DFT results

Crystal, Space group, Functional, ΔE_f [eV per atom]
Sn3Si5, R3m, MS1, 0.21
rhombohedral PdSnTe₂, "R3̄m, No. 166", WC, -0.25